With DFT-r2SCAN, we obtain for Pb3SeTe2 [Pmmn] a cell volume per atom of 33.2 Å³ per atom.

Calculations on ordered Cs0.5K0.5O [C2/c] with DFT-HSE06 yield a theoretical energy gap of 3.43 eV.